* O1-NiO2, Hf_Ni, on 1 of 9 sublattice sites: r²SCAN+D3(BJ) lattice parameter along the a axis 2.822 Å, average of the 6 shortest interatomic distances from the doping site 2.057 Å, lattice volume change on a per-atom basis 6.058 %
* Ca2Zn4Ga3Al (P-4m2), Li substituting for Zn (site 2 of 3), 1 in 16: DFT (r2SCAN) substitution energy E_sub 0.22 eV
* ScMnRh6 (Pmmm), neutral Sc vacancy, 32-atom cell: r²SCAN+rVV10 density of states N(E) averaged over approximately EF ± 0.4 eV 1.056 states/eV per atom, net spin magnetization integrated over the cell 0.001 μ_B, maximum spin magnetic moment on a single atom 3.873 μ_B
* Rh3Ni (Pmmm), (110) surface, 8.6 Å film: hybrid DFT (HSE06) WF 5.04 eV
* 1T-ZrTe2 (P-3m1, No. 164), Y_Zr, on 1 of 9 sublattice sites: r²SCAN+D3(BJ) substitution energy E_sub -0.74 eV
* tetragonal Mg2CeSi2 (P4/mmm, No. 123), Sr_Ce, x_Sr = 25%: DFT (r2SCAN) density of states N(E) averaged over approximately EF ± 0.4 eV 0.616 states/eV per atom, spin polarization near the Fermi level 47.12 %, net spin magnetization integrated over the cell 2.925 μ_B, maximum spin magnetic moment on a single atom 0.878 μ_B
* tetragonal CaRh2GeP (I4mm, No. 107), (100) slab, 8.0 Å slab: MS0 WF 3.99 eV
* cubic Sc3SiC (Pm-3m, No. 221): DFT (PBEsol) formation energy per atom -0.75 eV/atom
* tetragonal Y5Si3 (I4/mcm, No. 140): DFT (PBEsol) (remark: doubtful: it relaxed to a cell whose proportions differ from the given one's by over 8%) density of states N(E) averaged over approximately EF ± 0.4 eV 1.093 states/eV per atom
* SrPS3 (P21/c), Sn substituting for P, 12.5% Sn: hybrid DFT (HSE06) lattice parameter along the a axis 6.830 Å, unit cell dimension b 7.716 Å, unit-cell edge length c 11.50 Å, average of the 4 shortest interatomic distances from the doping site 2.424 Å, lattice volume change on a per-atom basis 2.240 %
* monoclinic Sc6Ge2PTe3 (C2/m, No. 12), (010) slab, 11.8 Å slab: BEEF-vdW WF 4.19 eV
* trigonal ordered Sn0.25Si0.75O2 (P3m1, No. 156): DFT (r2SCAN) cell volume per atom 19.4 A^3/atom